Calculations on Sc2Ir3RuAs4 [C222] with DFT (PBEsol) (remark: doubtful: the cell and its end members may not have kept one structure) yield a mixing enthalpy with respect to I4/mmm ScRu2As2 and I4/mmm ScIr2As2 of -8.730 meV per atom.